{"compound": "Fe4Sb2TeSe", "space_group": "P-6m2", "system": "1 + 1 superlattice", "method": "DFT (LDA)", "remark": "doubtful: it includes the strain energy of another functional's geometry", "formation energy per atom [eV atom⁻¹]": 0.0}
{"compound": "tetragonal BiBa4Sb", "space_group": "P4/mmm", "system": "2/2 superlattice", "method": "WC", "formation energy per atom [eV atom⁻¹]": -1.0}
{"compound": "tetragonal TiNbSrBaO6", "space_group": "P4mm", "system": "1/1 superlattice", "method": "DFT-PBEsol", "formation energy per atom [eV atom⁻¹]": -3.1}
{"compound": "cubic Ru2TaSc", "space_group": "Fm-3m", "method": "SevenNet-l3i5 (machine-learned potential)", "formation energy per atom [eV atom⁻¹]": -0.6}
{"compound": "monoclinic ZrHfS2SeTe", "space_group": "Pm", "system": "2/2 superlattice", "method": "r2SCAN+D3(BJ)", "formation energy per atom [eV atom⁻¹]": -1.6}
{"compound": "tetragonal Co4Hf2SiGe", "space_group": "P4/mmm", "system": "1/1 superlattice", "method": "DFT-PBEsol", "formation energy per atom [eV atom⁻¹]": -0.4}
{"compound": "hexagonal FeMnNi2", "space_group": "P-6m2", "system": "4/4 superlattice", "method": "SevenNet-l3i5 (machine-learned potential)", "formation energy per atom [eV atom⁻¹]": 0.0}
{"compound": "NbWS2Se2", "space_group": "Pm", "method": "r2SCAN+D3(BJ)", "formation energy per atom [eV atom⁻¹]": -1.0}
{"compound": "trigonal SnAu2Lu2Ge", "space_group": "P3m1", "system": "2/2 superlattice", "method": "optB88-vdW", "formation energy per atom [eV atom⁻¹]": -0.7}
{"compound": "half-Heusler ZnNiSb", "method": "MACE-MPA-0 (machine-learned potential)", "formation energy per atom [eV atom⁻¹]": -0.2}
{"compound": "triclinic Pd2PtNiSi4", "space_group": "P-1", "system": "2/2 superlattice", "method": "MACE-MPA-0 (machine-learned potential)", "formation energy per atom [eV atom⁻¹]": -0.6}
{"compound": "hexagonal Co3SiGe", "space_group": "P-6m2", "system": "1/1 superlattice", "method": "PET-OMat-S (machine-learned potential)", "formation energy per atom [eV atom⁻¹]": -0.2}
{"compound": "monoclinic ordered BeI0.5Br1.5", "space_group": "Cm", "method": "r2SCAN+D3(BJ)", "formation energy per atom [eV atom⁻¹]": -1.2}
{"compound": "MnFeNi", "space_group": "I4mm", "method": "PET-OMat-S (machine-learned potential)", "formation energy per atom [eV atom⁻¹]": 0.0}
{"compound": "tetragonal Cu4Ag2PtNi", "space_group": "P4/mmm", "system": "1/1 superlattice", "method": "DFT-PBE", "remark": "doubtful: it includes the strain energy of another functional's geometry", "formation energy per atom [eV atom⁻¹]": 0.1}
{"compound": "InS", "system": "sheet", "method": "SevenNet-l3i5+D3(BJ) (machine-learned potential)", "formation energy per atom [eV atom⁻¹]": -0.6}
{"compound": "trigonal Ga2InP3", "space_group": "P3m1", "method": "PW91", "formation energy per atom [eV atom⁻¹]": -0.3}
{"compound": "monoclinic PbCdK2PSb", "space_group": "Pc", "system": "2/2 superlattice", "method": "PET-OMAD-S (machine-learned potential)", "formation energy per atom [eV atom⁻¹]": -0.2}
{"compound": "hafnium diselenide", "system": "freestanding sheet", "method": "MACE-MPA-0 (machine-learned potential)", "remark": "doubtful: it includes the strain energy of another functional's geometry", "formation energy per atom [eV atom⁻¹]": -1.2}
{"compound": "WTe2", "system": "sheet", "method": "PET-OMAD-S (machine-learned potential)", "remark": "doubtful: it includes the strain energy of another functional's geometry", "formation energy per atom [eV atom⁻¹]": 0.0}
{"compound": "trigonal Zn4P2IBr", "space_group": "P3m1", "system": "2/2 superlattice", "method": "PET-OMat-S+D3(BJ) (machine-learned potential)", "formation energy per atom [eV atom⁻¹]": -0.4}
{"compound": "monoclinic PtSnPd2Te4", "space_group": "Pm", "system": "1/1 superlattice", "method": "DFT-PBEsol", "formation energy per atom [eV atom⁻¹]": -0.3}
{"compound": "rhombohedral TiVC2", "space_group": "R-3m", "method": "DFT-PBEsol", "remark": "doubtful: it includes the strain energy of another functional's geometry", "formation energy per atom [eV atom⁻¹]": -0.8}
{"compound": "orthorhombic ordered PdGe0.5Si0.5", "space_group": "Pmn21", "method": "DFT-PBE", "formation energy per atom [eV atom⁻¹]": -0.5}